Formula, Symmetry, Case, Method, Remark, Result
trigonal InAl₂, "P-3m1, No. 164", under biaxial strain of -3% in the (0001) plane, r²SCAN, -, ε_⊥ (normal to the (0001) plane) 3.355 %
antifluorite Mg₂C, -, -, GGA-PBEsol, -, theoretical minimum vertical band gap 1.493 eV
tetragonal Ti₈CoPd₃, "P4/mmm, No. 123", -, SCAN+rVV10, doubtful: it includes the strain energy of another functional's geometry, ΔH_f -0.48 eV/atom
rhombohedral Sc₂InS, "R-3m, No. 166", -, MS0, -, DOS within ~0.2 eV of E_F 0.472 states/eV per atom; average electron speed at the Fermi level 4.199 10⁵ m/s